Simulation summary

compound  symmetry  functional  remark  formation energy [eV per atom]
rhombohedral MgZrO3 (magnesium zirconate)  R3c  SevenNet-0+D3(BJ) (machine-learned potential)  -  -3.16
MgZnO2  P-6m2  GGA-PBEsol  -  -2.10
cubic Pb2Ge  Fm-3m  r²SCAN  -  0.16
Cs2InBiBrCl5  I4mm  PW91  doubtful: it includes the strain energy of another functional's geometry  -1.45
hexagonal In3PAs2  P6_3mc  PET-OMat-S+D3(BJ) (machine-learned potential)  -  -0.16
MnFePtNi  Pmm2  GGA-PBEsol  doubtful: it includes the strain energy of another functional's geometry  -0.07
LaGdO3  P3m1  MACE-MPA-0 (machine-learned potential)  -  -3.58
trigonal Rb3Ta2NbO9  P-3m1  GGA-PBE  -  -2.54
orthorhombic Ga3AlAs3Sb  Pmm2  r²SCAN  -  -0.42
rhombohedral GaAl6P7  R3m  GGA-PBEsol  doubtful: it includes the strain energy of another functional's geometry  -0.54
cubic MnPtAgAl  F-43m  MACE-MPA-0 (machine-learned potential)  -  -0.38
cubic Eu3Pd4In4  I-43m  MACE-MPA-0 (machine-learned potential)  -  -0.60